[PBE] La3 O7 Ta1 in Cmmm, +1% (001) biaxial strain, out-of-plane dimension fixed (remark: doubtful): conduction-band effective mass = 0.88 mₑ
[PET-OMAD-S (machine-learned potential)] Cl2 Li5 P1 S4 in Amm2: V/N = 18.1 Å3/atom
[SevenNet-0 (machine-learned potential)] Ga5As3Sb2 in R3m, +0.5% biaxial strain in the (0001) plane: V/N = 26.3 Å3/atom
[LDA] Al1 Nb1 O6 Sr2 in P4/mmm, +1.6% (001) biaxial strain, out-of-plane dimension fixed: strain energy = 8.421 meV atom⁻¹, mean biaxial stress (tension positive) = 7.167 GPa
[revPBE] Ag1 C2 Zn1 Zr1 in I-4m2, -2.4% (001) biaxial strain: V/N = 18.9 Å3/atom
[PBE] ordered PtSi0.25Ge0.75 in I4mm: crystallographic density Dx = 13.27 g/cm^3, mean nearest-neighbour (NN) spacing = 2.512 Å, unit-cell parameter a = 5.021 Å, length of lattice vector c = 10.19 Å, average first-shell bond length around the Pt site = 2.755 Å
[r²SCAN] Se2 Zr1, 2D slab: ΔHf = -1.56 eV/atom
[r²SCAN] La1 O6 Sr1 Ta1 Zn1 in F-43m (remark: doubtful: it includes the strain energy of another functional's geometry): ΔHf = -3.01 eV/atom
[PBE] Mg1 O1 in P4_2/mnm: hole effective mass (harmonic mean over directions) = 2.007 mₑ
[PBE] PbGe3Se4 in Cm, +2% biaxial strain in the (010) plane: V/N = 26.4 Å3/atom
[mBJ] O6 Pb1 Sn2 Zn1 in Cm (remark: doubtful): hole effective mass (harmonic mean over directions) = 4.259 mₑ
[r²SCAN] C5 Si3 Ti2 in R3m (remark: doubtful: it includes the strain energy of another functional's geometry): ΔHf = 0.27 eV/atom
[PBE] Ba1 Hf4 O12 Pb1 Sr2 in I4/mmm, +1% (001) biaxial strain: V/N = 14.6 Å3/atom
[TPSS] Hg1 Mg1 Pb3 Te5 in R3m, under uniaxial strain of +2.4% in the [0001] direction: V/N = 32.2 Å3/atom
[PBEsol] Hg1 Ni1 Si4 in P4/mmm, under an applied pressure of 6 GPa: V/N = 15.8 Å3/atom
[rev-vdW-DF2] Mo2 Se3 Te5 W2 in P3m1, under uniaxial strain of +1% in the [0001] direction: V/N = 23.7 Å3/atom